Simulation summary

Mo3Si in Pm-3n, dissolved Ga, rich limits set by the pure elements or spontaneous vacancies, ignoring other compounds; optB86b-vdW on r2SCAN geometries (remark: not checked against measurements); equilibrium interstitial diffusion activation energy Q in the Mo-rich limit, measured from its lowest-energy site 7.81 eV; equilibrium interstitial diffusion activation energy Q in the Si-rich limit, measured from its lowest-energy site 6.59 eV
the aqueous reaction SiF3(CH2SiH3) + NH2OH → SiH3(CH3) + SiF3(ONH2), undissociated molecules at 1 mol/L in pure water, no explicit solvent; ωB97M-V/SMD//B3LYP-D4 (remark: checked against only a few measurements); change in Gibbs energy on reaction at 25 °C -63.6 kJ/mol; electronic energy of reaction -62.0 kJ/mol
clean TiN(100) surface, ordered monolayer of the alcohol C8H18O (R-OH → RO* + ½ H2, R = octyl), Γ = 3.74 molecules nm⁻², 1/cell; r2SCAN+rVV10 on rev-vdW-DF2 geometries (remark: this kind of calculation missed its lab check; such changes were mostly too negative); overlayer-induced change in work function ΔW 0.19 eV
α-cristobalite SiO2(101) with 4.9 single silanols per nm², band of the O-H stretch of hydrogen-bonded OH bonded to Si (the lower in wavenumber of 2 such; one mode per cell) at the reacting site after the step Si-O-H* + HfCl4 → Si-O-HfCl3* + HCl (earlier: SiCl4 binds at O-H and loses Cl as HCl, then H2O replaces the grafted group's Cl with OH, releasing HCl (three times)), 1.6 nm² cell; GGA-PBEsol (remark: not checked against measurements; the product may have lower forms); absolute IR intensity A per cell (E-field perpendicular to the surface) 23 km/mol
rutile (titania), Fe incorporated on the Ti sublattice, total magnetization (μB): 3 for q = +1, 4 for q = 0; r²SCAN (remark: one charge is never the lowest (negative U); the spin is unsure; depends on the cell's size; the host also self-traps holes; such energies were too low in their lab check); Franck-Condon photoionization energy for hole release from charge +1 1.33 eV
dissociation of adsorbed cyclo[CH(SiCl)CHCHCHCH] into adsorbed Cp and SiCl on the Si-terminated HfSi(210) surface (lattice parameters b < c < a); harmonic transition-state theory on optB88-vdW//rev-vdW-DF2 (remark: the same calculation in rev-vdW-DF2 missed its lab check on barriers; the saddle has no imaginary mode on a rigid slab); log₁₀ of the forward rate constant k$_{f}$ (s⁻¹) at 200 °C 5.8; log₁₀ of the forward rate constant k$_{f}$ (s⁻¹) at 300 °C 6.9; log₁₀ of the forward rate constant k$_{f}$ (s⁻¹) at 400 °C 7.7; lg(k$_{rev}$/s⁻¹) at 300 °C, site-normalised, unit coverages 4.6
Mn at the Σ9 (114)[1-10] symmetric tilt grain boundary in fcc Rh, substituting for Rh, 0.82 solute atoms per nm²; r²SCAN; smallest distance between an manganese atom and any rhodium atom 2.67 Å; Q$_{Bader}$ of solute Mn 0.94 e; dilation normal to the GB plane relative to the clean GB 0.01 Å; magnetic moment of the Mn impurity 4.00 μB
Ti5Si3 in P63/mcm, added Mo atom, having taken the site of one Si, which it pushed off; r²SCAN; magnetic moment on the Mo atom 0 μB; relaxation volume 17.2 Å^3; closest Mo-Ti contact 2.58 Å; closest Mo-Si contact 2.79 Å
reaction SiH$_{3}$N(CH$_{3}$)$_{2}$* → N(CH$_{3}$)$_{2}$* + SiH$_{3}$* on Si-terminated NbSi$_{2}$(10$\bar{1}$2) precovered with 7.8 CH$_{3}$ per nm², simulation cell of 1.53 nm² in the surface plane; RPBE//rev-vdW-DF2 (remark: the surface itself rearranges; the saddle has no imaginary mode on a rigid slab; the layer rearranges into a higher form than its reference, and a lower one may exist; may include a further rebuilding of the surface); activation energy (E$_{a}$) relative to the adsorbed reactant state 2.75 eV
amorphous In-Ga-Zn-O (In:Ga:Zn = 1:2:1), O atom (bonded to 1 In and 2 Ga; 3.08 Å from the defect) at an O vacancy (charge +2; the missing O was bonded to 1 In, 1 Ga and 1 Zn; nearest metals In at 2.1 Å, Zn at 2.3 Å, Ga at 2.6 Å, Ga at 3.7 Å and Ga at 3.9 Å); HSE06 on r2SCAN geometries (remark: such values missed their lab check; a learned potential made the glass); nuclear quadrupole coupling constant C_Q of ¹⁷O 5.19 MHz
[Ca(SO$_{4}$)(H$_{2}$O)$_{7}$] dissolved in water, square antiprismatic, singlet, ligand bound by 1 sulfuryl O; ligand, in any protonation state: sulfate; B3LYP-D4/C-PCM with no outer waters; harmonic wavenumber of the highest-frequency mode 3849 cm-1
LiF(100), ligand transfer F* + SiBr(CH3)3 → Br* + SiF(CH3)3, which hands Br to a top Li atom (originally bonded to 5 F), 1.18 nm² cell; HSE06-D3(BJ)//r2SCAN+rVV10 (remark: not checked against measurements; the product has a lower form); reaction energy ΔE = E(separated products) − E(separated reactants) 1.29 eV; ΔE$_{des}$ of the gaseous product 1.32 eV
CH$_{3}$N* → CH$_{3}$* + N* over the clean Al-terminated D023-ZrAl$_{3}$(110) surface; rev-vdW-DF2; d(C–N) at the transition state for the bond being cleaved 2.13 Å; abs(ν$_{imag}$) at the TS, rigid slab 516 cm-1; q$_{Bader}$(ads) at the TS -2.01 e; ZPE correction to the forward barrier -0.13 eV
N_O with added H near the a-SiO$_{2}$/a-InGaZnO$_{4}$ interface, d$_{int}$ = 1.1 Å (in a-InGaZnO$_{4}$, from interface #2); HISS (remark: one site in one model; a metastable level in HSE06; the glass itself may hold the carrier; the same calculation in HSE06 missed its lab check); thermodynamic charge-state transition energy (+1/0) measured from the valence band top of amorphous InGaZnO$_{4}$ 0.90 eV
purple gold (AuAl$_{2}$) in Fm$\bar{3}$m, free-standing (111) slab, 1.04 nm thick,, 9 atomic planes, Al termination top and bottom, bulk-truncated d$_{12}$(Al–Au) = 0.87 Å, 300 K, I ∥ [10$\bar{1}$]; PBEsol on rescaled r2SCAN geometries (remark: not checked against measurements); ballistic electrical conductance per unit transverse length 9.51 G₀/nm; ballistic electrical conductance divided by cross-section area 0.709 ×10¹⁵ S/m²; ballistic G/A as a fraction of the bulk value 0.988; conductivity ratio σ/σ$_{bulk}$ assuming equal, constant relaxation times 0.654
a-HfSiO$_{4}$, reaction Si-O + NH3 → Si-NH2 + H-O of one molecule with one Si-O bond, at one 1.59 Å bond picked for a low product, with the attacked Si bonded to 4 O, and the leaving O to 1 Si and 1 Hf at an angle of 103° to the bond, with the molecule beside it, before it reacts; r2SCAN+rVV10 (remark: a learned potential made the glass); Si–O distance (attacked atom to leaving atom) 1.66 Å; internuclear distance r between the attacked silicon and the nitrogen of the attacking molecule 1.94 Å; separation of the migrating hydrogen from the molecule-derived nitrogen 1.02 Å; distance between the leaving O and the transferred H 2.38 Å